Compound	Symmetry	Functional	DOS within ~0.4 eV of E$_{F}$ [states/eV per atom]	Largest single-site spin moment (m$_{max}$) [μB]
ReNbMo$_{2}$S$_{8}$	No. 187	DFT (LDA)	0.411	0.003